Simulation summary

Formula  System  Functional  Remark  Result
freestanding (-101)-oriented monoclinic ZrO2 (P21/c) thin film with a thickness of 8 cation layers  in-plane cell optimized, areas taken as A0 (as cut), no surface passivation  r2SCAN+rVV10  not checked against measurements; the k-mesh can miss a band edge  average bulk-based EA of the two surfaces 2.68 eV
substrate-free HfO2 film 6 cation layers thick, cut parallel to the (001) plane of the tetragonal P42/nmc crystal  indexed with a = 3.6 Å, b = 3.6 Å, c = 5.2 Å, 2 × (O → 2 F) per 25 Å² surface cell on each side  HSE06 on r2SCAN+rVV10 geometries  not checked against measurements; it may have no barrier to the lower form; only metastable; the k-mesh can miss a band edge  average bulk-based EA of the two surfaces 3.28 eV
slab model of the antipolar orthorhombic Pbca Hf0.5Zr0.5O2 (011) surface (free-standing, 7 cation layers)  Miller indices referred to a 10.0 × 5.2 × 5.1 Å cell, alternating Hf and Zr planes, clean surface  one-shot HSE06 on r2SCAN+rVV10 orbitals and geometries  not checked against measurements; the k-mesh can miss a band edge  electron affinity (EA) from the bulk conduction band minimum, higher-vacuum-level face 2.03 eV; bulk-based EA of the surface with the lower E_vac 1.99 eV